Formula & Space group & System & Functional & Remark & Result \\
\hline
delafossite CuYO₂ & R3̄m, no. 166 & Si dopant on an O site (Si_O), 1 of 14 replaced & DFT-PBEsol & - & net spin moment of the cell 2 μB; largest spin moment on one atom 0.322 μB \\
Ba3Sn2O7 & I4/mmm & Hf substituting for Sn, 1 in 4 & AM05 & doubtful: it includes the strain energy of another functional's geometry & substitution energy -6.39 eV \\
LuPtAl & Pnma & Zr substituting for Lu, 1 in 8 & hybrid DFT (HSE06) & - & substitution energy 0.49 eV \\
TlF₃ (thallic fluoride) & Pnma, no. 62 & (0 1 0) surface, 7.1-Å-thick slab & vdW-DF-cx & doubtful: it includes the strain energy of another functional's geometry & surface energy 0.42 J/m² \\